Simulation summary

[r²SCAN] InGaZnO₄ (amorphous), O atom (bonded to 3 Ga; 3.84 Å from the defect) at an O vacancy holding one H (charge +1; as H on metal; the missing O was bonded to 2 Ga and 1 Zn; nearest metals Ga at 1.8 Å, Zn at 2.0 Å, Ga at 2.8 Å, Zn at 3.2 Å and In at 3.3 Å) (remark: not checked against measurements; a learned potential made the glass; without the cell's charged background, about 0.2 eV higher per unit of positive charge; with the core hole its sign may differ): initial-state O 1s binding-energy shift (relative to its element's mean in the defect-free film) = 0.60 eV, initial-state O 1s binding-energy shift (relative to the same atom without the defect) = 0.14 eV